Simulation summary

Within sX-LDA, a BaBF$_5$(100) slab (No. 31) (t$_{film}$ = 12.4 Å) (remark: doubtful: the run may have ended in a false, metastable or unconverged electronic or spin state) is found to have a theoretical band gap of 9.01 eV.

Within HSE06, the (11-20) surface of MgPbS2 (R-3m) (5.8 Å film) is found to have a theoretical band gap of 0.96 eV.

Within HISS, magnesium yttrium fluoride (MgY$_2$F$_8$) (No. 12) is found to have a theoretical band gap of 10.76 eV.

In experiments on AlP (zincblende, F-43m), the band gap is 2.42 eV (300 K, indirect). Within TASK, aluminum phosphide (AlP) (No. 136) is found to have a theoretical band gap of 2.77 eV.

cesium copper silver oxide (Cs$_4$CuAg$_3$O$_4$) (No. 42) was studied in PBEsol, where its theoretical band gap equals 1.12 eV.

The (11-20) surface of ThCd$_2$ intermetallic (No. 191) (t$_{film}$ = 7.5 Å) was studied in BEEF-vdW, where its theoretical band gap equals 0.00 eV.

Within HISS, the (110) surface of francium nickel telluride (Fr$_2$Ni$_3$Te$_4$) (No. 69) (t$_{film}$ = 8.6 Å) (remark: doubtful: the run may have ended in a false, metastable or unconverged electronic or spin state) is found to have a theoretical band gap of 0.00 eV.

an In$_5$PAs$_4$(100) slab (No. 44) (t$_{film}$ = 4.3 Å) was studied in r2SCAN, where its theoretical band gap equals 1.90 eV.

The (11-20) surface of cadmium bismuth antimonide (CdBiSb) (No. 156) (t$_{film}$ = 10.6 Å) was studied in HSE06, where its theoretical band gap equals 0.00 eV.

Within r2SCAN, the (110) surface of RbCuC2 (P4/mmm) (6.3 Å film) is found to have a theoretical band gap of 2.21 eV.

A nanosheet of ScClI$_2$ (No. 12) (1-layer-thick film) was studied in HISS, where its theoretical band gap equals 3.89 eV.

NiAuSn3 (P21/c) was studied in HSE06, where its theoretical band gap equals 0.00 eV.